DFT results

[r2SCAN meta-GGA] non-crystalline In–Ga–Zn oxide with [In]:[Ga]:[Zn] = 4:1:1, In atom (bonded to 4 O; 3.48 Å from the defect) at interstitial H (charge +1; as a hydroxyl; nearest metals Ga at 2.5 Å, In at 2.5 Å, In at 2.5 Å, Zn at 2.7 Å and In at 3.3 Å) (remark: not checked against measurements; a learned potential made the glass; without the cell's charged background, about 0.2 eV higher per unit of positive charge; with the core hole its sign may differ): initial-state In 1s core-level shift (CLS) from the mean In binding energy in the defect-free film = -0.10 eV, initial-state contribution to the In 1s binding energy shift, referenced to the same atom with no defect present = 0.16 eV